Simulation summary

1. B in Si(001) at +1.5% strain under Sb at Δμ = −0.46 eV: VASP (PBE) γ_surf 0.754 J/m^2, chemical potential at which the surface clears -0.953 eV, distance in chemical potential to a phase boundary 0.44 eV, segregation energy E_seg 0.0874 eV
2. Ge impurity in strained Si(001) under I (ε = +2%, Δμ_I = −0.45 eV): our DFT code (LDA) γ_surf 0.607 J/m^2, chemical potential at which the surface clears -1.23 eV, surface stress (mean) -0.0816 N/m, distance in chemical potential to a phase boundary 0.73 eV, segregation energy E_seg -0.0380 eV
3. Bi impurity in strained Ge(001) under As (ε = +2%, Δμ_As = −0.32 eV): VASP (PBE) γ_surf 0.662 J/m^2, chemical potential at which the surface clears -0.479 eV, distance in chemical potential to a phase boundary 0.16 eV, segregation energy E_seg -1.38 eV